DFT results

Crystal  Space group  Method  Result
tetragonal Ti2AlSb3  P-4m2  DFT-r2SCAN  resistivity times mean free path, ρλ (along c) 90.95 10⁻¹⁶ Ω m²
tetragonal Ba2TaO4  I4/mmm  DFT (LDA)  density of states within about 0.2 eV of the Fermi level 0.302 states/eV per atom